Calculated properties

* amorphous SiO₂ surface bearing 4.1 OH groups per nm², reaction OH* + Hhfac → hfac* + H2O (Hhfac = hexafluoroacetylacetone (enol)), 1.45 nm² cell, gas at 10 Pa: transition-state theory on rev-vdW-DF2//r2SCAN+rVV10 (remark: this method missed its lab check on sticking probabilities; one patch of a glass that a learned potential made; the slab has a lower form) E_a(from adsorbed state, 250 °C) in the Arrhenius rate law 1.09 eV, log10 of the rate constant from the adsorbed state in s⁻¹ at 250 °C 0.2, log10(k_−1/s⁻¹) for the reverse step at 250 °C 4.9, log10 of the reaction probability at 250 °C -11.5